| crystal | symmetry | functional | remark | maximum zone-center phonon frequency (no LO-TO splitting) [cm^-1] |
|---|---|---|---|---|
| O₉Pb₃Ti₂Zr | Pmm2, #25 | r2SCAN | without LO-TO splitting | 734 |